Computed values

anatase hafnia (I41/amd)
functional: MACE-MPA-0+D3(BJ) (machine-learned potential)
E_f: -3.76 eV/atom
expt.: HfO2 (phase not stated): formation enthalpy = -266 kcal/mol (298 K)